{"compound": "Ga2Se3S2", "space_group": "Cm", "method": "rVV10", "remark": "doubtful: the cell and its end members may not have kept one structure", "energy of mixing from Ga2Se5 and Ga2S5 in the C2/m structure [meV/atom]": 31.10}